Simulation summary

r²SCAN predicts that Au at the Σ3 (110) twist grain boundary in bcc Mo (most stable site, one solute atom per 0.84 nm²) has a solute-to-nearest-Mo distance for the Au solute of 2.72 Å, a q$_{Bader}$ of the Au solute of -1.15 e and a Voronoi atomic volume of segregated Au of 16.4 Å³.